compound  theory  remark  energy of the segregated solute minus that at its most stable site in bulk Cu [eV]
intergranular diffusion of Bi along the Σ5 (310)[001] symmetrical tilt boundary in fcc Cu  PBEsol  the same calculation in r2SCAN missed its lab check; may depend on the cell's width  -1.69